First-principles data

Crystal  Case  Method  Remark  ΔE_seg from a bulk Ru interstitial site (negative = attractive) [eV]
hcp Ru (11-24)[1-100] symmetric tilt grain boundary containing C  solute in its most stable interstitial site, area per solute 0.65 nm²  DFT (r2SCAN)  this method missed its lab check  -1.43